Simulation summary

| Crystal | Symmetry | Method | Average volume per atom [Å³ per atom] |
|---|---|---|---|
| Sr₄ZnO₅ | No. 139 | DFT-r2SCAN | 16 |